Computed values

[strained cells' stresses (r²SCAN)] Hf2ZrN4 (Cmcm): longitudinal modulus, as AMSET was given it = 431 GPa
[HSE06] NaCoGe2O6 (P-31m): computed least direct gap = 5.12 eV
[a model fitted to full electron-phonon transport (PBEsol, on bands fitted to HSE06's, with spin-orbit coupling)] In7AlP8 (F-43m): best power factor with holes, as a mean over directions, by a model fitted to full matrix elements = 21 μW/(cm K²)
[anisotropic Eliashberg theory in r²SCAN] NdB2C (R-3m): superconducting temperature by anisotropic Eliashberg theory in r2SCAN = 6.6 K